crystal  symmetry  theory  result
Ce2Na2Cl7  No. 44  HSE06  calculated bandgap 1.02 eV
Cs2ZnTiS4  Fddd  r2SCAN+rVV10  E(VB) − E(VB−1) 0.00 eV
Rh5Hf2As  No. 55  r2SCAN  mean Bader atomic volume of hafnium 11.8 Å³; mean Bader atomic volume of rhodium 16.5 Å³; mean Bader atomic volume of arsenic 14.9 Å³
PuPb2RbBr8  No. 10  r2SCAN+rVV10 shifted to the HSE06 gap  static refractive index n(0) 1.84; ion-clamped dielectric constant 3.37; n at 589 nm 1.87; long-wavelength Δn 0.048; optical anisotropy Δn (589 nm) 0.050; Abbe number Vd 32
C11H16N2O4S  No. 4  r2SCAN+rVV10  principal EFG component Vzz at the S site -26.8 ×10²¹ V/m²; asymmetry parameter η of the S EFG tensor 0.62; S quadrupolar coupling constant CQ (absolute value) 45.0 MHz; highest S NQR frequency 23.9 MHz
Ni2Li3SbO6  No. 12  r2SCAN+U shifted to the HSE06 gap  static refractive index n(0) 1.89; ion-clamped dielectric constant 3.59; n at 589 nm 1.93; long-wavelength Δn 0.073; optical anisotropy Δn (589 nm) 0.081; Abbe number Vd 40
HoLiK2Cl6  No. 14  r2SCAN+rVV10 shifted to the HSE06 gap  static refractive index n(0) 1.68; ion-clamped dielectric constant 2.83; n at 589 nm 1.71; long-wavelength Δn 0.003; optical anisotropy Δn (589 nm) 0.003; Abbe number Vd 45
InRh5Sc4  No. 123  r2SCAN  number of 3d electrons per scandium atom in filled states 1.8; occupied Sc 3d band centre relative to EF -2.65 eV; number of 4d electrons per rhodium atom in filled states 8.4; occupied Rh 4d band centre relative to EF -2.79 eV; number of 5s electrons per indium atom in filled states 1.0; occupied In 5s band centre relative to EF -6.80 eV
V4C3S  No. 194  r2SCAN  principal EFG component Vzz at the S site 2.76 ×10²¹ V/m²; asymmetry parameter η of the S EFG tensor 0.07; S quadrupolar coupling constant CQ (absolute value) 4.63 MHz; highest S NQR frequency 2.32 MHz
Al6GaAuLa2  No. 99  r2SCAN  modulus of rigidity (G) 49.4 GPa; Young's modulus (Y) 124 GPa; Poisson ratio 0.25; ρ 5.65 g cm⁻³; bulk modulus (K) 83.4 GPa; Ranganathan–Ostoja-Starzewski anisotropy index 0.18
K6GeBr8  R-3  r2SCAN+rVV10  formation energy -1.67 eV per atom
LiBaNiF6  Cc  r2SCAN+U  μ0M 0.090 T
KHf2As3O12  No. 167  HSE06  calculated bandgap 6.28 eV
Nd3IrO7  Pm  r2SCAN  antiferromagnetic ordering temperature in the absence of 4f moments 15 K; MFA critical temperature neglecting the 4f magnetic moments 43 K; Weiss constant θ without 4f-electron moments -48 K; spin wave (SW) bandwidth WSW 9.6 meV; maximum spin-wave velocity 5.3 km s⁻¹; lowest spin-wave speed c_min 2.4 km s⁻¹
IrCrO4  No. 65  r2SCAN+U  cell volume per atom 10.2 Å^3/atom
SnRhSm  No. 189  r2SCAN  C11 157 GPa; C12 76.3 GPa; C13 106 GPa; C33 119 GPa; C44 50.5 GPa